Formula, Method, Remark, Log10 of the desorption rate constant in s⁻¹ (200 °C), Log10 of the desorption rate constant in s⁻¹ (300 °C), Log10 of the desorption rate constant in s⁻¹ (400 °C)
SiH₃OH adsorbed on the Mo(110) surface, detailed balance with unit sticking on r2SCAN+rVV10//rev-vdW-DF2, "the same calculation in rev-vdW-DF2 missed its lab check on binding energies; some starts fell apart, so it may be short-lived", -14.1, -8.7, -4.9